Simulation summary

| Crystal | Symmetry | Method | Unscreened free-carrier plasma energy ħω_p [eV] | Smallest principal Drude plasma energy ħω_p [eV] | Lowest plasmon energy [eV] | Plasmonic quality factor −ε1/ε2 at 633 nm | Solar absorptance of an opaque sample [%] | Daylight transmission at 10 nm thickness [%] |
|---|---|---|---|---|---|---|---|---|
| SrNiSn4 | Cmcm | r2SCAN | 4.78 | 4.59 | 13.23 | 0.67 | 29 | 21 |